{"compound": "LiNbO₃", "space_group": "R3, #146", "system": "R3 order with 43% unlike pairs", "method": "DFT-PBE", "remark": "doubtful: it includes the strain energy of another functional's geometry", "configurational energy (R3c ordering taken as zero) [meV atom⁻¹]": 121.5}